Computed values

Ga₂Te₂Se(2 0 1) [Cc, #9], outermost layer Se, subsurface Ga (out of GaTe) and Te and, on the other side, outermost layer Te (out of GaTe), subsurface Ga, Te, GaTe and Ga / r2SCAN+rVV10 / average surface formation energy: 0.44 J/m2 / mean tensile surface stress τ (in-plane average): -0.1 N/m
La₂Zn₂O₅(0 1 0) [Pnma, #62], outermost layer ZnO, subsurface O and, on the other side, outermost layer O, subsurface La / r²SCAN / average surface formation energy: 1.14 J/m2 / energy of the lowest unoccupied surface state below the CBM: 0.34 eV / mean tensile surface stress τ (in-plane average): 0.2 N/m
ErPt₂Si₂(0 0 1) [I4/mmm, #139], outermost layer Er, subsurface Si and, on the other side, outermost layer Si, subsurface 2 Pt / r²SCAN / average surface formation energy: 1.73 J/m2 / mean tensile surface stress τ (in-plane average): 0.1 N/m
SrZn₂Sn₂(0 0 1) [P2₁/m, #11], outermost layer a half layer of Sr, subsurface Sn and, on the other side, outermost layer a half layer of Sr, subsurface Zn / r²SCAN / average surface formation energy: 0.95 J/m2 / mean tensile surface stress τ (in-plane average): 0.6 N/m
Pb₂CdO₂Cl₂(2 0 3̄) [C2/m, #12], outermost layer Pb, subsurface O, Cl and O and, on the other side, outermost layer Cl, subsurface Pb, Cd and O / r2SCAN+rVV10 / average surface formation energy: 0.39 J/m2 / mean tensile surface stress τ (in-plane average): 0.2 N/m
Sc3HfCo4 [Pmmm], (001) surface, ending in Sc over Co and, on the other side, ending in ScCo over Sc / r²SCAN / average surface formation energy: 1.88 J/m2 / mean tensile surface stress τ (in-plane average): 0.8 N/m
Sr₃ZnCoO₆(0 0 1) [C2/c, #15], outermost layer O, subsurface Sr and, on the other side, outermost layer O, subsurface Co / r2SCAN+U / average surface formation energy: 1.31 J/m2 / occupied surface-state energy referenced to the valence band top: 0.62 eV / mean tensile surface stress τ (in-plane average): 0.1 N/m
Nd₃Pt₇Sb₄(0 0 1) [C2/m, #12], outermost layer a half layer of Pt, subsurface Pt and NdPt and, on the other side, outermost layer a half layer of Pt, subsurface Sb / r²SCAN / average surface formation energy: 1.16 J/m2 / mean tensile surface stress τ (in-plane average): 1.1 N/m
tetranickel nitride(1 0 0) [Pm3̄m, #221], outermost layer 2 Ni, subsurface Ni₂N and, on the other side, outermost layer Ni₂N, subsurface 2 Ni / r²SCAN / average surface formation energy: 1.70 J/m2 / mean tensile surface stress τ (in-plane average): 3.3 N/m
BaY2PtO5 [P4/mbm], (001) surface, ending in half a plane of O over Y2O and, on the other side, ending in half a plane of O over BaPt / r²SCAN / average surface formation energy: 1.48 J/m2 / energy of the lowest unoccupied surface state below the CBM: 1.80 eV / mean tensile surface stress τ (in-plane average): 0.0 N/m
Sr₃La₄O₉(0 0 1) [Cc, #9], outermost layer a half layer of O, subsurface Sr and O / r²SCAN / average surface formation energy: 1.25 J/m2 / mean tensile surface stress τ (in-plane average): 0.0 N/m
BaSrNi₄Ge₂(101̄0) [P6̄m2, #187], outermost layer a half layer of BaNi₂, subsurface SrNi₂ and, on the other side, outermost layer a half layer of BaNi₂, subsurface 2 Ge / r²SCAN / average surface formation energy: 1.28 J/m2 / mean tensile surface stress τ (in-plane average): 0.7 N/m
Zr₆CN₃(101̄0) [R3, #146], outermost layer Zr₆CN₃, subsurface Zr₆CN₃ / r²SCAN / average surface formation energy: 2.30 J/m2 / mean tensile surface stress τ (in-plane average): 0.2 N/m
Cu2HgSiTe2Se2 [Fmm2], (113) surface, ending in Cu over Se and, on the other side, ending in Te over Si / r2SCAN+rVV10 / average surface formation energy: 0.48 J/m2 / mean tensile surface stress τ (in-plane average): 0.3 N/m
NiAs-type platinum monobismuthide(0001) [P6₃/mmc, #194], outermost layer Bi, subsurface Pt and, on the other side, outermost layer Pt, subsurface Bi / r²SCAN / average surface formation energy: 1.12 J/m2 / mean tensile surface stress τ (in-plane average): 1.8 N/m
Ti₃Rh₅(0 1 0) [Pbam, #55], outermost layer TiRh, subsurface Rh and, on the other side, outermost layer Rh, subsurface Ti / r²SCAN / average surface formation energy: 2.42 J/m2 / mean tensile surface stress τ (in-plane average): 2.3 N/m
Gd₂CBr(0001) [P6₃/mmc, #194], outermost layer Gd, subsurface C and, on the other side, outermost layer Br, subsurface Gd / r²SCAN / average surface formation energy: 0.55 J/m2 / mean tensile surface stress τ (in-plane average): 0.1 N/m
Heusler Rh₂MnAl(1 1 1), outermost layer a half layer of Rh, subsurface Al and, on the other side, outermost layer a half layer of Rh, subsurface Mn / r²SCAN / average surface formation energy: 2.54 J/m2 / mean tensile surface stress τ (in-plane average): 2.0 N/m
FeCoB2 [Amm2], (111) surface, ending in B over Fe and, on the other side, ending in B over Co / r²SCAN / average surface formation energy: 2.17 J/m2 / mean tensile surface stress τ (in-plane average): 3.5 N/m
Sr₄ZrTi₃O₁₂(0 0 1) [P4/mmm, #123], outermost layer SrO, subsurface TiO₂, SrO, TiO₂, SrO and ZrO₂ and, on the other side, outermost layer TiO₂, subsurface SrO and ZrO₂ / r²SCAN / average surface formation energy: 1.23 J/m2 / occupied surface-state energy referenced to the valence band top: 0.66 eV / energy of the lowest unoccupied surface state below the CBM: 0.26 eV / mean tensile surface stress τ (in-plane average): 1.7 N/m
Ti₉O₂N₄(101̄0) [P3̄c1, #165], outermost layer Ti₂.₅O₂ (out of Ti₃O₂), subsurface Ti₃N₂ and, on the other side, outermost layer 0.5 Ti (out of Ti₃O₂), subsurface Ti₃N₂ / r²SCAN / average surface formation energy: 2.52 J/m2 / mean tensile surface stress τ (in-plane average): 0.2 N/m
palladium triphosphide(2 1 1) [Im3̄, #204], outermost layer 2 Pd, subsurface P and, on the other side, outermost layer P, subsurface P and P / r²SCAN / average surface formation energy: 0.87 J/m2 / mean tensile surface stress τ (in-plane average): 0.7 N/m
EuPtAs(1 1 2) [I4₁md, #109], outermost layer Pt, subsurface Eu and, on the other side, outermost layer As, subsurface Eu / r²SCAN / average surface formation energy: 0.88 J/m2 / mean tensile surface stress τ (in-plane average): 0.7 N/m
YbPd2Ge2 [I4/mmm], (001) surface, ending in Yb over Ge and, on the other side, ending in Ge over 2 Pd / r²SCAN / average surface formation energy: 1.21 J/m2 / mean tensile surface stress τ (in-plane average): 0.3 N/m